Computed values

ordered In$_{0.8}$Al$_{0.2}$P in I$\bar{4}$m2 by r²SCAN+D3(BJ) (remark: doubtful: it includes the strain energy of another functional's geometry) → heat of formation -0.42 eV/atom
Cr$_3$NiN in P$\bar{4}$m2 by r²SCAN → heat of formation 0.02 eV/atom
ZrPtSnSe$_6$ in P3m1 by MACE-MPA-0 (machine-learned potential) (remark: doubtful: it includes the strain energy of another functional's geometry) → heat of formation -0.68 eV/atom
Ga7N2P2As3 in Cm by SevenNet-0 (machine-learned potential) → heat of formation -0.22 eV/atom
Pd4Te3SeI8 in Cm by r²SCAN+D3(BJ) → heat of formation -0.43 eV/atom
TiRuFeGe in F-43m by RPA@r²SCAN → heat of formation -0.55 eV/atom
MgAu$_2$GeSe$_4$ in I$\bar{4}$2m by rSCAN (remark: doubtful: it includes the strain energy of another functional's geometry) → heat of formation -0.39 eV/atom
LiClF$_6$ in R$\bar{3}$ by PBEsol+D3 (remark: doubtful: it relaxed to a cell whose proportions differ from the given one's by over 8%) → heat of formation -1.24 eV/atom
Ir$_7$Al in Fm$\bar{3}$m by r²SCAN → heat of formation -0.25 eV/atom
Pb$_5$S$_2$SeTe$_2$ in C2/m by OFR2 (remark: doubtful: it includes the strain energy of another functional's geometry) → heat of formation -0.55 eV/atom
Na$_5$BiO$_5$ in C2/m by PBEsol → heat of formation -1.42 eV/atom
K$_2$SrSb$_2$O$_7$ in I4/mmm by MACE-MPA-0 (machine-learned potential) → heat of formation -1.98 eV/atom
PtAuAg$_2$ in R$\bar{3}$m by BEEF-vdW (remark: doubtful: it includes the strain energy of another functional's geometry) → heat of formation -0.02 eV/atom
LaYFe$_2$CSi$_2$ in Cm by PET-OMat-S (machine-learned potential) → heat of formation -0.64 eV/atom
cubic SrVO$_3$ by RPA@r²SCAN → heat of formation -2.95 eV/atom
RbMoBr$_6$ in R$\bar{3}$m by LAK (remark: doubtful: it includes the strain energy of another functional's geometry) → heat of formation -1.13 eV/atom
Ir2Ni2GeSi in P4mm by RPA@PBEsol (remark: doubtful: it includes the strain energy of another functional's geometry) → heat of formation -0.28 eV/atom
Ba$_2$SrMnO$_6$ in Fm$\bar{3}$m by r²SCAN → heat of formation -2.40 eV/atom
Ni2Au2Sn3 in Amm2 by LDA → heat of formation -0.04 eV/atom
CaPdPb$_4$ in Cmcm by PBEsol → heat of formation -0.31 eV/atom
cobalt metagermanate in R32 by PBEsol → heat of formation -1.25 eV/atom
C$_{12}$H$_{14}$N$_2$O$_2$S$_4$ in P2$_1$/c by SCAN (remark: doubtful: it includes the strain energy of another functional's geometry) → heat of formation -0.21 eV/atom
Ti$_2$RuNi$_2$Si$_5$ in I4mm, ordered, space group I4mm, 69% unlike pairs by PBEsol → heat of formation -0.52 eV/atom
BeTiIrGa in F$\bar{4}$3m by PET-OMAD-S (machine-learned potential) → heat of formation -0.48 eV/atom